Relaxed structures from a DFT study of a recoiling N atom in GaN (P63mc); wurtzite structure, bonded to 4 Ga, 192-atom cell at 0 K, 59° from pointing at a bonded neighbour, on a line that passes 0.5 Å from the Ga atom 3.7 Å ahead

They can include metastable forms, forms that only their symmetry keeps from distorting, and reference structures, such as a clean host or a free molecule. Many lattices were held, and may come from another functional. Learned potentials proposed many of the starting structures, and made any amorphous part.

A supercell after a recoil (96 Ga and 96 N atoms), relaxed in r2SCAN:
192
Lattice="4.7818 8.2823 -10.3832 -4.7818 -8.2823 -10.3832 -4.7818 13.8038 0" pbc="T T T"
N 0.06 1.889 -18.813
N -1.497 4.628 -18.805
N -3.148 7.386 -18.815
N -4.737 10.164 -18.805
N -3.152 12.904 -18.807
Ga -1.553 0.964 -18.168
Ga -3.111 3.705 -18.166
Ga 0.108 3.726 -18.174
Ga -1.572 6.466 -18.16
Ga -3.149 9.226 -18.178
Ga -4.747 11.999 -18.161
N -1.546 0.96 -16.22
N -3.127 3.707 -16.213
N 0.069 3.709 -16.223
N -4.739 6.462 -16.214
N -1.551 6.46 -16.209
N -6.349 9.222 -16.226
N -3.132 9.212 -16.232
N 0.038 9.228 -16.203
N -4.74 11.988 -16.21
N -1.552 11.986 -16.213
N -3.143 14.751 -16.214
Ga -1.555 -0.879 -15.58
Ga -3.146 1.869 -15.572
Ga 0.049 1.861 -15.572
Ga -4.723 4.624 -15.561
Ga -1.537 4.621 -15.571
Ga -6.323 7.386 -15.559
Ga -3.148 7.378 -15.57
Ga -4.739 10.12 -15.627
Ga -1.562 10.151 -15.564
Ga -3.14 12.912 -15.577
Ga 1.646 4.621 -15.538
Ga 0.024 7.395 -15.549
N -4.743 10.055 -13.709
N -3.141 -3.647 -13.602
N -4.725 -0.899 -13.595
N -1.547 -0.873 -13.638
N -3.152 1.868 -13.619
N 0.044 1.87 -13.62
N -4.741 4.618 -13.61
N -1.546 4.613 -13.62
N 1.633 4.633 -13.599
N -6.34 7.364 -13.611
N -3.144 7.358 -13.622
N 0.031 7.395 -13.603
N -1.567 10.151 -13.609
N 1.622 10.154 -13.601
N -3.143 12.923 -13.632
N 0.031 12.907 -13.607
N -1.549 15.682 -13.626
Ga -4.731 11.912 -13.103
Ga -3.105 -1.803 -12.959
Ga -4.74 0.949 -12.966
Ga -1.553 0.955 -12.976
Ga -6.348 3.706 -12.985
Ga -3.148 3.706 -12.973
Ga 0.042 3.702 -12.968
Ga -7.935 6.449 -12.982
Ga -4.744 6.456 -12.975
Ga -1.555 6.451 -12.975
Ga 1.634 6.485 -12.975
Ga -6.333 9.208 -12.992
Ga -3.157 9.203 -12.985
Ga 0.026 9.238 -12.961
Ga -1.577 11.992 -12.958
Ga -3.142 14.756 -12.975
Ga 0.036 14.751 -12.979
Ga -1.548 17.521 -12.98
N -4.853 11.447 -11.344
N -4.725 -4.564 -11
N -6.338 -1.814 -11.019
N -3.139 -1.799 -10.971
N -4.746 0.946 -11.007
N -1.594 1.04 -11.03
N -6.347 3.699 -11.024
N -3.158 3.727 -11.018
N 0.051 3.702 -11.015
N -7.962 6.417 -11.026
N -4.746 6.442 -11.016
N -1.528 6.424 -11.022
N 1.632 6.486 -11.02
N -6.405 9.074 -11.021
N -3.084 9.101 -11.031
N 0.031 9.241 -11.009
N 3.224 9.239 -11.017
N -1.551 12.003 -11.002
N 1.652 11.994 -11.016
N -3.089 14.847 -11.033
N 0.044 14.755 -11.02
N -1.542 17.556 -11.027
N 0.025 20.275 -11.028
Ga -3.103 -3.658 -10.463
Ga -4.738 -6.423 -10.389
Ga -6.325 -3.648 -10.378
Ga -4.762 -0.891 -10.373
Ga -6.346 1.866 -10.384
Ga -3.175 1.908 -10.367
Ga 0.056 1.858 -10.376
Ga -7.949 4.599 -10.38
Ga -4.755 4.615 -10.382
Ga -1.54 4.601 -10.376
Ga 1.63 4.644 -10.386
Ga -6.37 7.284 -10.371
Ga -3.119 7.308 -10.372
Ga 0.032 7.395 -10.381
Ga 3.223 7.399 -10.38
Ga -4.74 9.881 -10.417
Ga -1.583 10.152 -10.375
Ga 1.627 10.153 -10.38
Ga 0.062 12.91 -10.375
Ga -1.519 15.735 -10.379
Ga 1.631 15.675 -10.386
Ga 0.041 18.452 -10.378
Ga -1.665 -0.725 -10.259
N -4.714 12.433 -10.287
Ga -2.985 13.078 -10.249
N -4.774 10.088 -8.47
N -4.765 -0.903 -8.414
N -6.337 1.864 -8.428
N -3.165 1.889 -8.41
N 0.042 1.86 -8.411
N -4.757 4.63 -8.423
N -1.556 4.622 -8.417
N 1.628 4.644 -8.428
N -6.359 7.376 -8.418
N -3.148 7.369 -8.416
N 0.033 7.396 -8.423
N 3.23 7.405 -8.423
N -1.569 10.159 -8.415
N 1.633 10.153 -8.423
N 0.09 12.911 -8.419
N -1.534 15.706 -8.423
N -1.678 -0.836 -8.302
N -3.008 12.994 -8.298
Ga -4.722 12.032 -8.085
Ga -4.747 0.96 -7.771
Ga -6.342 3.704 -7.78
Ga -3.158 3.724 -7.775
Ga 0.042 3.709 -7.784
Ga -7.939 6.453 -7.774
Ga -4.744 6.464 -7.778
Ga -1.551 6.463 -7.777
Ga 1.627 6.485 -7.785
Ga -6.352 9.218 -7.789
Ga -3.159 9.22 -7.783
Ga 0.029 9.235 -7.781
Ga 0.039 14.754 -7.787
Ga -1.557 17.535 -7.789
Ga -3.196 -1.762 -7.7
Ga -1.569 0.998 -7.721
Ga -1.495 11.991 -7.732
Ga -3.119 14.805 -7.722
N -4.735 11.995 -5.93
N -3.162 -1.827 -5.784
N -1.554 0.975 -5.782
N -3.151 3.715 -5.818
N 0.044 3.718 -5.821
N -4.743 6.468 -5.826
N -1.55 6.471 -5.818
N 1.637 6.473 -5.83
N -6.343 9.236 -5.846
N -3.147 9.226 -5.831
N 0.045 9.224 -5.824
N -1.525 11.977 -5.79
N -3.147 14.774 -5.783
Ga -1.513 -0.897 -5.223
Ga -3.159 1.876 -5.168
Ga 0.047 1.886 -5.16
Ga -4.747 4.627 -5.181
Ga -1.552 4.631 -5.185
Ga 1.64 4.635 -5.185
Ga -6.331 7.39 -5.19
Ga -3.148 7.391 -5.186
Ga 0.048 7.386 -5.174
Ga -1.55 10.14 -5.177
Ga -4.732 10.191 -5.232
Ga -3.159 12.897 -5.234
N -4.746 10.158 -3.26
N -3.157 12.9 -3.254
N -1.556 -0.887 -3.249
N 0.038 1.875 -3.206
N -1.553 4.628 -3.225
N -3.148 7.389 -3.23
N -1.555 10.139 -3.223
Ga -1.562 0.949 -2.593
Ga -3.152 3.713 -2.589
Ga 0.043 3.715 -2.596
Ga -1.552 6.472 -2.595
Ga -3.161 9.237 -2.599
Ga -4.751 11.995 -2.604
N -3.157 9.233 -0.639
